Computed values

According to DFT (PBE), a sheet of HfTaS2Te2 (space group P2/m) (2 layers) has a density of states within about 0.2 eV of the Fermi level of 0.512 states/eV per atom.

At the DFT-LDA level, a nanosheet of trigonal GeSSe (space group P3m1) (3-layer-thick film) shows a cleavage energy of 0.2 J/m².

At the r²SCAN+D3(BJ) level, a nanosheet of monoclinic ordered MoS1.5Se0.5 (space group Pm) (2-layer-thick film) (remark: doubtful) shows an ionization potential of 5.9 eV.

According to PET-MAD-S 1.6 (machine-learned potential), hexagonal CaHgP (space group P-62m) has an energy of formation of -0.6 eV per atom.

At the Stillinger-Weber (force field) level, sphalerite-type CdSe shows a highest zone-centre vibration of the computed cell of 259.7 cm⁻¹.

At the DFT-LDA level, tetragonal YScAl2N4 (space group I-4m2) shows a volume of 11 Å³ per atom.

According to DFT (PBEsol), a neutral O monovacancy (site 1 of 3) in monoclinic InAlO3 (space group C2/m) (periodic cell with 30 atoms) has a calculated widest gap near the Fermi level of 2.233 eV and a calculated gap between filled and empty levels of 2.233 eV.

According to DFT (PBE), rutile RhO2 has a volume of 11 Å³ per atom.

According to SevenNet-l3i5 (machine-learned potential), the (110) surface of GeSiO4 (space group C2221) (15.2 Å film) has a surface energy of 0.9 J/m².

According to DFT (PBEsol), the (100) surface plane of orthorhombic PtSi (thickness t = 11.2 Å) has a surface energy of 1.8 J/m².

At the DFT-LDA level, Al substituting for Sn in α-SnSe (space group Pnma) (6.25% Al) shows a calculated widest gap near the Fermi level of 0.308 eV and a calculated gap between filled and empty levels of 0.000 eV. In the lab, undoped SnSe (orthorhombic, Pnma) shows a band gap of 0.9 eV.

According to GFN1-xTB (tight binding), orthorhombic ordered Sn0.125Si0.875 (space group Cmm2) has a calculated gap between filled and empty levels of 0.098 eV.